First-principles data

Ca2Pd (Pnma) by r2SCAN meta-GGA => maximum ρλ over the transport axes 26.7 ×10⁻¹⁶ Ω m²
scandium rhodium boride ScRh3B4 (P63/m) by r2SCAN meta-GGA => mean ε2 over 800–2500 nm (interband only, no Drude term) 15
BaPt2GeSi (P4/nmm) by r2SCAN meta-GGA => density of electronic states at εF 0.48 per eV per atom
CsPH (P1) by r2SCAN+rVV10 => closest P–H contact distance 1.45 Å, closest Cs–H contact distance 2.92 Å
clathrate-II CsNa2Si17 by r2SCAN meta-GGA => main component Vzz of the EFG tensor at Cs 0.00 ×10²¹ V/m², main component Vzz of the EFG tensor at Na -0.22 ×10²¹ V/m², EFG asymmetry parameter η at the Na site 0.00, modulus of the sodium nuclear quadrupole coupling e²Qq/h 0.550 MHz, highest zero-field quadrupole resonance frequency of the Na nuclei 0.275 MHz
TlPbPuBr6 (P-31c) by r2SCAN+rVV10 => magnetic moment per atom 0.00 Bohr magnetons per atom
NiFeIrO6 (P-31c) by r2SCAN+U => site-resolved magnetic moment (Ni) -1.59 μ_B, site-resolved magnetic moment (Fe) 3.87 μ_B, site-resolved magnetic moment (Ir) 0.75 μ_B, site-resolved magnetic moment (O) 0.20 μ_B
zirconium titanium palladium antimonide Zr2TiPd4Sb4 (I-42m) by r2SCAN meta-GGA => pressure derivative of the band gap 12.3 meV/GPa, calculated V(dE_g/dV) -1.39 eV, calculated dE_g^dir/d ln V -1.11 eV, hydrostatic bulk modulus 113 GPa
Tl3(HSeO4)(SeO4) (Cm) by r2SCAN meta-GGA => electron DOS mass mde 2.5 mₑ, 300 K effective density of conduction-band states NC 9.7e+19 cm⁻³, energy separation to the next conduction band 0.30 eV, hole effective mass 2.8 mₑ, valence-band density-of-states effective mass 7.8 mₑ, valence-band effective DOS at 300 K 5.5e+20 cm⁻³
Y-Ni-Ru compound Y5NiRu4 (P4/mmm) by r2SCAN meta-GGA => B0 112 GPa
cesium chromium bromide Cs3CrBr6 (P21/c) by HSE06 hybrid DFT => highest Cr on-site moment magnitude within atom-centered spheres 2.93 μ_B
Mg-Fe-Al compound MgFe2Al10 (Cmcm) by r2SCAN meta-GGA => Fe 3d projected DOS at the Fermi level (states/eV per Fe atom) 0.60, Al 3p projected DOS at the Fermi level (states/eV per Al atom) 0.15